Calculated properties

- oxygen diffusion along the O–Si⁴⁺–O pathway around site 38 in a-SiO2 model C (∠Si–O–Si = 127°, 138°): PET-MAD (a learned potential) energy change in the hop 0.326 eV, migration barrier 1.35 eV